With r²SCAN+rVV10 shifted to the HSE06 gap, we obtain for CuSeCl (Cmce, #64) a direct absorption at 589 nm of 44 per μm.

Calculations on AgTeO4 (P2/m) with r²SCAN+rVV10 shifted to the HSE06 gap yield a direct absorption at 589 nm of 28 per μm.

With r²SCAN+rVV10 shifted to the HSE06 gap, we obtain for RbNa3Au2Sb2 (rubidium sodium gold antimonide) (Pm, #6) a direct absorption at 589 nm of 19 per μm.

Calculations on Cs2NiMoSe4 (cesium nickel molybdenum selenide) (Fddd, #70) with r²SCAN+rVV10 shifted to the HSE06 gap yield a direct absorption at 589 nm of 15 per μm.

Calculations on SrSbS2F (P4/nmm, #129) with r²SCAN+rVV10 shifted to the HSE06 gap yield a direct absorption at 589 nm of 60 per μm.

Calculations on Rb3CuGe4 (rubidium copper germanide) (Pmmn, #59) with r²SCAN shifted to the HSE06 gap yield a direct absorption at 589 nm of 16 per μm.

With r²SCAN+rVV10 shifted to the HSE06 gap, we obtain for Rb4NiAs2 (rubidium nickel arsenide) (R-3m, #166) a direct absorption at 589 nm of 7.1 per μm.

Calculations on SrZnF5 (strontium zinc fluoride) (C2/c, #15) with r²SCAN shifted to the HSE06 gap yield a direct absorption at 589 nm of 12 per μm.

With r²SCAN shifted to the HSE06 gap, we obtain for Ag2ZrF7 (silver zirconium fluoride) (C2/c, #15) a direct absorption at 589 nm of 7.0 per μm and an efficiency of an ideal solar cell 0.5 μm thick by direct absorption of 19.4 %.

Calculations on gallium monochloride (C2/m, #12) with r²SCAN+rVV10 shifted to the HSE06 gap yield a direct absorption at 589 nm of 17 per μm.

Calculations on NaNpSeS (R3m, #160) with r²SCAN+rVV10 shifted to the HSE06 gap yield a direct absorption at 589 nm of 8.1 per μm.

Calculations on C12H10Cl2Cu2N2 (P2_1/c, #14) with r²SCAN+rVV10 shifted to the HSE06 gap yield a direct absorption at 589 nm of 7.5 per μm.